PBEsol on rescaled r2SCAN geometries run on additional F atom in a-W36Si14N50, in one cell, at the highest saddle of the easiest endless path, with nearby atoms W 2.11, N 2.20, N 2.25, W 2.29, N 2.30, W 2.48 Å away, without zero-point energy (remark: not checked against measurements; an unconverged hop may be higher; for H in metallic glasses such barriers are mostly above the measured ones; a learned potential made the glass) finished: permeation activation energy E_P per atom with respect to F2 gas = -0.45 eV
RPBE on rescaled r2SCAN geometries run on additional S atom in a-TiN, in one cell, at the highest saddle of the easiest endless path, with nearby atoms N 1.66, Ti 2.29, Ti 2.35, Ti 2.47, Ti 2.82 Å away, without zero-point energy (remark: not checked against measurements; one hop may have a higher saddle; for H in metallic glasses such barriers are mostly above the measured ones; a learned potential made the glass) finished: activation energy of permeability (per atom, from triplet-state S2 gas) = 2.30 eV
PBEsol on rescaled r2SCAN geometries run on additional He atom in a-TiN, ensemble average over cells, no zero-point contribution (remark: not checked against measurements; for H in metallic glasses such barriers are mostly above the measured ones; a learned potential made the glass) finished: activation energy for permeation per atom, referenced to gaseous He = 2.89 eV, diffusion barrier = 2.04 eV
RPBE on rescaled r2SCAN geometries run on an extra Cl atom in amorphous TaC, mean over cells, without zero-point energy (remark: not checked against measurements; an unconverged hop may be higher; leaves out a cell with no converged saddle; for H in metallic glasses such barriers are mostly above the measured ones; a learned potential made the glass) finished: permeation activation energy E_P per atom with respect to Cl2 gas = 4.42 eV